{"compound": "Si", "space_group": "Fd-3m, #227", "system": "copper interstitial at the 30° Shockley partial, Burgers vector 1/6⟨112⟩, line along ⟨110⟩, glide plane (111), core structure: glide set, with its core atoms paired along the line, one defect per 15.4 Å of line", "method": "HSE06 on r2SCAN geometries", "remark": "the same calculation in r2SCAN missed its lab check", "binding energy to the dislocation in charge state +1 (positive = attractive) [eV]": 0.32, "binding energy to the dislocation in charge state 0 (positive = attractive) [eV]": 0.38, "binding energy to the dislocation in charge state -1 (positive = attractive) [eV]": 0.70}